NiCd6O8 in Fm-3m, no. 225 | HSE | calculated direct gap Eg^dir 1.73 eV | calculated fundamental gap including spin–orbit effects 1.72 eV
Zn3Au5 in Immm, no. 71 | r²SCAN | average imaginary part of the interband relative permittivity (800–2500 nm) 27
Sn3Ca9O2 in P-3m1, no. 164 | r²SCAN | Sn 5s electron count per atom (filled states) 1.7 | barycentre of the filled part of the Sn 5s band referenced to the valence band edge Ev -6.98 eV | Sn 5p electron count per atom (filled states) 4.5 | barycentre of the filled part of the Sn 5p band referenced to the valence band edge Ev -1.53 eV | O 2p electron count per atom (filled states) 5.4 | barycentre of the filled part of the O 2p band referenced to the valence band edge Ev -5.02 eV
PbTl3K3O8 in R-3m, no. 166 | r²SCAN | E_hull 0.0 meV/atom | cohesive energy per atom 3.45 eV per atom | density ρ 7.06 g/cm3 | spin-orbit-corrected formation energy per atom -1.123 eV per atom